Simulation summary

HSE06 gives V_N + O near the SiO2/GaN(1-100) interface (0.5 Å from interface 1 on the GaN side) (remark: one site in one model; not checked against measurements) a binding energy of O relative to a free O atom (positive if bound), charge state -1 before and after binding of 7.31 eV and an O binding energy Eb (free-atom reference, positive if bound, EF at the GaN CBM) of 7.31 eV.